DFT results

| Compound | Symmetry | Method | Remark | Result |
|---|---|---|---|---|
| Sc2Pd3Cu3 | Pmmm | r²SCAN | - | wavelength (dip in reflectance) 670 nm; reflectance (dip in reflectance) 51 % |
| Ag$_{3}$AsS$_{4}$ | Pmn2$_{1}$ | r²SCAN | - | field gradient Vzz (As) -0.33 ×10²¹ V/m²; field gradient's asymmetry (As) 0.24; quadrupole coupling size (As) 2.51 MHz; highest NQR line (As) 1.27 MHz |
| Gd$_{2}$Cu$_{2}$O$_{2}$SeS | P4mm | r²SCAN | - | calculated band gap 1.82 eV |
| ThAl$_{2}$ | Fd-3m | r²SCAN | - | unscreened plasma energy of free electrons 4.75 eV; lowest plasmon 14.40 eV; plasmonic quality −ε1/ε2 at 633 nm 0.34; sunlight absorbed by an opaque piece 31 %; daylight through a 10 nm film 14 %; mean interband ε2 from 800 to 2500 nm 49 |
| NbCu$_{2}$Zn | P4/mmm | r²SCAN | - | interband ε2 (3 eV) 14; interband ε2 (5 eV) 7.6 |
| Sc$_{3}$RhCu$_{2}$ | P-3m1 | r²SCAN | - | interband ε2 (3 eV) 7.7; interband ε2 (5 eV) 11 |
| KV$_{2}$SbO$_{8}$ | Pnma | r²SCAN | - | electrons per atom (filled shells, Sb 5p) 1.0; band centre from the valence band top (filled shells, Sb 5p) -4.82 eV; electrons per atom (filled shells, O 2p) 4.9; band centre from the valence band top (filled shells, O 2p) -1.95 eV |
| Ca$_{2}$Pt$_{3}$Ga | R-3m | r²SCAN | - | width of hyperbolic range 0.00 eV; mean interband ε2 from 800 to 2500 nm 48 |
| NiSb$_{3}$(PO$_{4}$)$_{6}$ | R3 | r2SCAN+U | - | bulk modulus 72 GPa |
| K$_{5}$TlF$_{6}$ | C2/m | r²SCAN | - | nearest neighbours (K–F) 2.62 Å; nearest neighbours (Tl–F) 2.74 Å |
| V2WPd | Cmmm | r²SCAN | - | field gradient Vzz (V) -1.39 ×10²¹ V/m²; field gradient's asymmetry (V) 0.37; quadrupole coupling size (V) 1.75 MHz; highest NQR line (V) 0.370 MHz; field gradient Vzz (W) -7.03 ×10²¹ V/m²; field gradient's asymmetry (W) 0.17 |
| SrRhCu2 | R3m | r²SCAN | - | field gradient Vzz (Sr) -8.69 ×10²¹ V/m²; field gradient's asymmetry (Sr) 0.00; quadrupole coupling size (Sr) 64.1 MHz; highest NQR line (Sr) 10.7 MHz; field gradient Vzz (Rh) 5.18 ×10²¹ V/m²; field gradient's asymmetry (Rh) 0.00 |
| La$_{2}$C | Cmce | r2SCAN+rVV10 | elastically unstable | elastic constant (C11) 89.7 GPa; elastic constant (C12) 35.5 GPa; elastic constant (C13) 8.9 GPa; elastic constant (C22) 87.2 GPa; elastic constant (C23) 14.7 GPa; elastic constant (C33) 55.2 GPa |
| Hf$_{2}$ZrCo$_{3}$ | Cmmm | r²SCAN | - | field gradient Vzz (Zr) 0.32 ×10²¹ V/m²; field gradient's asymmetry (Zr) 0.07; quadrupole coupling size (Zr) 1.35 MHz; highest NQR line (Zr) 0.405 MHz |
| MgTa$_{2}$Rh$_{3}$Sb$_{3}$ | Cc | r²SCAN | - | electron density of states mass 0.97 m_e; effective density of conduction states at 300 K 2.4e+19 per cm³; distance to the next conduction band 0.18 eV; hole mass 1.6 m_e; hole density of states mass 3.6 m_e; effective density of valence states at 300 K 1.7e+20 per cm³ |
| Ir2SnSi2 | I4/mmm | r²SCAN | - | interband ε2 (3 eV) 11; interband ε2 (5 eV) 11 |
| Ag$_{4}$ZnAl | Cmmm | r²SCAN | - | mean Bader charge (Ag) -0.40 e; mean Bader charge (Zn) 0.34 e; mean Bader charge (Al) 1.27 e |
| LiCa2SiN3 | P21/c | r²SCAN | - | bulk modulus 79 GPa |
| Nd3ScO6 | R-3 | r²SCAN | - | volume 15.7 Å³ per atom |
| Na$_{5}$Ce$_{3}$Te$_{8}$ | R-3m | r2SCAN+rVV10 | - | volume 32.3 Å³ per atom |
| AuBi$_{2}$Sb$_{2}$ | C2/m | r2SCAN+rVV10 | - | states at Fermi level with spin-orbit coupling 0.48 per eV per atom |
| Ca$_{2}$MnPt$_{3}$Si$_{4}$ | P-4m2 | r²SCAN | - | plasma frequency 3.15 eV; rms Fermi velocity 3.86 ×10⁵ m/s; resistivity times mean free path 20.8 ×10⁻¹⁶ Ω m²; lowest plasma frequency 2.07 eV; highest plasma frequency 3.57 eV; resistivity times mean free path along best axis 16.7 ×10⁻¹⁶ Ω m² |
| Na2AsH | I4mm | r²SCAN | - | gap slope with pressure 106 meV/GPa; calculated gap slope with log volume -2.22 eV; calculated least direct gap slope with log volume -2.22 eV; hydrostatic bulk modulus 21.0 GPa |
| V$_{2}$Rh$_{3}$Pt$_{3}$ | Pm | r²SCAN | - | plasma frequency 3.54 eV; rms Fermi velocity 2.81 ×10⁵ m/s; resistivity times mean free path 12.1 ×10⁻¹⁶ Ω m²; lowest plasma frequency 3.28 eV; highest plasma frequency 3.72 eV; resistivity times mean free path along best axis 11.7 ×10⁻¹⁶ Ω m² |
| V$_{2}$O$_{3}$F | Cmcm | r2SCAN+U | - | bulk over shear modulus 2.34; longitudinal sound speed 7.18 km/s; transverse sound speed 3.75 km/s; mean sound speed 4.19 km/s; Debye temperature 565 K; minimum lattice thermal conductivity 1.7 W/(m K) |
| Sc3Hf2NbN6 | C2/m | r²SCAN | - | nearest neighbours (Hf–N) 2.22 Å; nearest neighbours (Sc–N) 2.23 Å; nearest neighbours (Nb–N) 2.25 Å |
| VAl2 | I41/amd | r²SCAN | - | reflectance (450 nm) 41 %; reflectance (550 nm) 46 %; reflectance (633 nm) 49 %; reflectance (650 nm) 50 % |
| Cs$_{2}$AuTaSe$_{4}$ | Fddd | r2SCAN+rVV10 | - | volume 33.7 Å³ per atom |
| Y$_{2}$NiPd | Pmc2$_{1}$ | r²SCAN | - | mean Bader charge (Y) 1.57 e; mean Bader charge (Ni) -1.43 e; mean Bader charge (Pd) -1.71 e |
| Rb3Li2TiF9 | P-3m1 | HSE06 | - | calculated band gap 5.56 eV |
| LiCaAs | Pnma | r²SCAN | - | bulk modulus 46 GPa |
| Rb$_{4}$Dy$_{3}$NpS$_{8}$ | R-3m | r2SCAN+rVV10 | - | hole mass (in the ab plane) 1.4 m_e; hole mass (along c) 26 m_e |